First-principles data

Calculations on MoZrSe<sub>2</sub>Te<sub>2</sub> (No. 6) with DFT (LDA) yield a density of states N(E) averaged over approximately E<sub>F</sub> ± 0.2 eV of 0.570 states/eV per atom.

Calculations on Ti<sub>2</sub>Si<sub>3</sub>Ge (No. 5) with optB88-vdW yield a density of states N(E) averaged over approximately E<sub>F</sub> ± 0.2 eV of 0.377 states/eV per atom.

With DFT (PBEsol), we obtain for the (11-20) surface of In4GaAs2Sb3 (R3m) (4.4 Å film) a γ<sub>surf</sub> of 0.4 J m⁻².

With optB88-vdW, we obtain for the (11-20) face of TaSiC<sub>2</sub> (No. 160) (8.0 Å film) (remark: doubtful: it includes the strain energy of another functional's geometry) a γ<sub>surf</sub> of 2.1 J m⁻².

Calculations on a neutral Cs monovacancy (VCs) in rhombohedral perovskite CsGeI<sub>3</sub> (45-atom cell, from the pure elements) with DFT (r2SCAN) yield an E<sub>f</sub> of 4.1 eV.

With LAK, we obtain for the (010) surface of Ge3SSeTe (Cm) (8.0 Å film) a calculated min. direct gap of 1.317 eV.

Calculations on the (010) face of PdWSi (No. 62) (3.6 Å film) with DFT (PBE) yield a density of states N(E) averaged over approximately E<sub>F</sub> ± 0.2 eV of 0.526 states/eV per atom.

Calculations on the (11-20) face of Si<sub>3</sub>Ge<sub>2</sub>Sn (No. 156) (8.1 Å film, hydrogen-capped) with DFT (r2SCAN) yield an ionisation energy of 4.7 eV.

Calculations on substitutional F on the O site (FO) (site 2 of 3) in AlMnO<sub>3</sub> (No. 2) (1 in 18) with DFT (r2SCAN) (remark: doubtful) yield a calculated largest E<sub>g</sub> near the Fermi energy of 0.768 eV.

With r²SCAN+D3(BJ), we obtain for the (11-20) face of Li<sub>5</sub>NCl<sub>2</sub> (No. 166) (9.0 Å film) a γ<sub>surf</sub> of 0.7 J m⁻².

Calculations on substitutional P on the S site (PS) in Zn<sub>3</sub>SSe<sub>2</sub> (No. 156) (1 in 4) with hybrid DFT (HSE06) (remark: doubtful) yield a total magnetization of the cell of 0.500 μ_B and a largest on-site spin moment of 0.075 μ_B.

Calculations on a neutral N monovacancy (VN) (next to 4 W) in WTaN<sub>2</sub> (No. 156) (under +0.8% of biaxial strain in the (0001) plane, 32-atom cell) with DFT (PBE) yield a mean radial displacement of the defect's first coordination shell (positive outward) of -0.092 Å and a maximum host-atom displacement of 0.185 Å.

Calculations on HfBaCCl (No. 160) with DFT (PBE) yield a density of states N(E) averaged over approximately E<sub>F</sub> ± 0.4 eV of 0.353 states/eV per atom.

Calculations on PdCs<sub>2</sub>Br<sub>4</sub> (No. 123) with DFT (PBE) yield a highest Γ-point phonon frequency of the simulation cell of 233.5 cm⁻¹.

With r²SCAN+D3(BJ), we obtain for GaAl<sub>3</sub>Sb<sub>4</sub> (No. 156) (remark: doubtful: it includes the strain energy of another functional's geometry) an enthalpy of formation of -0.2 eV/atom.

Calculations on corundum-type In<sub>2</sub>O<sub>3</sub> with PBE0@PBE yield a calculated min. direct gap of 3.366 eV. Experiment gives In2O3 (Ia-3) a band gap of 2.6 eV.